alpha-YDS, uniaxially strained by +0.5% along [001] by DFT-PBEsol (remark: without LO-TO splitting) => highest-frequency Γ mode without LO–TO splitting 1015 1/cm
NiCuSn2 in P21/m by DFT-PBEsol (remark: without LO-TO splitting) => highest-frequency Γ mode without LO–TO splitting 216 1/cm
Ge3Si2C in P3m1 by SevenNet-0 (machine-learned potential) (remark: doubtful: it relaxed to a cell whose proportions differ from the given one's by over 8%; without LO-TO splitting) => highest-frequency Γ mode without LO–TO splitting 610 1/cm
MoNb in Pm-3m, uniaxially strained by -1% along [110] by PET-OMAD-S (machine-learned potential) (remark: without LO-TO splitting) => highest-frequency Γ mode without LO–TO splitting 249 1/cm
Rh2BaSb2 in I4/mmm by PET-MAD-S 1.6 (machine-learned potential) (remark: without LO-TO splitting) => highest-frequency Γ mode without LO–TO splitting 214 1/cm
NiAl3 (nickel trialuminide) in Pmmm, (001) biaxial strain, ε = +0.8% by DFT-PBEsol (remark: without LO-TO splitting) => highest-frequency Γ mode without LO–TO splitting 387 1/cm
Al4Co2CuRu in I4/mmm by DFT-HSE06 (remark: without LO-TO splitting) => highest-frequency Γ mode without LO–TO splitting 400 1/cm
SrRb2F2I2 in I4/mmm by SevenNet-0 (machine-learned potential) (remark: without LO-TO splitting) => highest-frequency Γ mode without LO–TO splitting 250 1/cm
HfZr7C4O in R3m by DFT-PBEsol (remark: without LO-TO splitting) => highest-frequency Γ mode without LO–TO splitting 610 1/cm
Ag2C3S3 in P-1 by PET-OMAD-S (machine-learned potential) (remark: without LO-TO splitting) => highest-frequency Γ mode without LO–TO splitting 1445 1/cm
Zn2Ni4TiGe in P4/mmm by DFT-HSE06 (remark: without LO-TO splitting) => highest-frequency Γ mode without LO–TO splitting 285 1/cm
In4PtNi3Sr4 in Pm by MACE-MPA-0 (machine-learned potential) (remark: without LO-TO splitting) => highest-frequency Γ mode without LO–TO splitting 139 1/cm
Zr5Fe in C2/m by SevenNet-l3i5 (machine-learned potential) (remark: without LO-TO splitting) => highest-frequency Γ mode without LO–TO splitting 225 1/cm
YScSe3 in P21/m by SevenNet-l3i5 (machine-learned potential) (remark: without LO-TO splitting) => highest-frequency Γ mode without LO–TO splitting 284 1/cm
Ni5Ge in C2/m by MACE-MPA-0 (machine-learned potential) (remark: without LO-TO splitting) => highest-frequency Γ mode without LO–TO splitting 272 1/cm
ZnHg3S2Se2 in Fmm2 by DFT-PBEsol (remark: without LO-TO splitting) => highest-frequency Γ mode without LO–TO splitting 284 1/cm